r2SCAN run on Co3BeAl2 in P4/mmm finished: density = 6.40 g/cm³, energy above competing phases = 12 meV/atom, cohesive energy = 4.60 eV/atom, states at Fermi level = 0.25 per eV per atom
r2SCAN run on BeB2O4 in R-3 finished: density = 3.16 g/cm³, energy above competing phases = -25 meV/atom, cohesive energy = 6.64 eV/atom
SCAN run on vuorelainenite (MnV2O4) finished: formation energy = -2.50 eV per atom
r2SCAN run on CoPt2 in P6_3mc finished: largest atomic moment = 2.20 μB, magnetisation = 0.00 T, size of the spin polarisation at Fermi level = 0.00 %, lead of parallel spins over the best other order = -28 meV per magnetic atom